Task: estimate the HSE06 result for BiCuSe2 (R-3m).
Answer: calculated direct gap Eg^dir 1.02 eV

Q: What does HSE06 give for Cs2AgYCl6 (Fm-3m)?
A: The calculated direct gap Eg^dir is 5.72 eV.

Task: estimate the HSE06 result for K2Ta2WO9 (P31m).
Answer: calculated direct gap Eg^dir 3.91 eV and calculated band gap with SOC 3.26 eV

Task: estimate the HSE06 result for Sr2AsI (R-3m).
Answer: calculated direct gap Eg^dir 2.37 eV, ρ_calc 4.30 g cm⁻³ and energy relative to the most stable decomposition products -54 meV per atom

Q: What does HSE06 give for BiSbCl4 (I4)?
A: The calculated direct gap Eg^dir is 0.91 eV.

Q: What does HSE06 give for LiZnVS4 (I-4)?
A: The calculated direct gap Eg^dir is 2.26 eV.

Task: estimate the HSE06 result for BaY2Si2O7F2 (P-1).
Answer: calculated direct gap Eg^dir 7.00 eV

Q: What does HSE06 give for Rb2Pb2O3 (R-3m)?
A: The calculated direct gap Eg^dir is 2.30 eV, the ρ_calc is 6.01 g cm⁻³ and the energy relative to the most stable decomposition products is 22 meV per atom.

Q: What does HSE06 give for KAl(CN2)2 (I4_1/acd)?
A: The calculated direct gap Eg^dir is 5.49 eV.

Task: estimate the HSE06 result for Rb2Ga12Se13 (P-6).
Answer: calculated direct gap Eg^dir 2.63 eV

Q: What does HSE06 give for lithium metatitanate (Imm2)?
A: The calculated direct gap Eg^dir is 4.37 eV.

Task: estimate the HSE06 result for Rb2ThO3 (C2/m).
Answer: calculated direct gap Eg^dir 4.88 eV